DFT results

| compound | system | method | smallest Ta–O_carboxyl WBI | maximum Ta–O(carboxyl) Wiberg bond index (WBI) | smallest Wiberg bond order among the Ta–OH2 bonds | largest Wiberg index between tantalum and any aqua ligand |
|---|---|---|---|---|---|---|
| [Ta(C2O4)3(H2O)2]⁻(aq) | dodecahedral, singlet, ligand bound by 6 carboxyl O; ligand, in any protonation state: oxalate | ωB97M-V/SMD//B3LYP-D4 with no outer waters | 0.52 | 0.64 | 0.38 | 0.39 |